Q: What does optPBE-vdW give for YTe2 [C2/m]?
A: The N(E) within ~0.4 eV of EF is 0.405 states/eV per atom.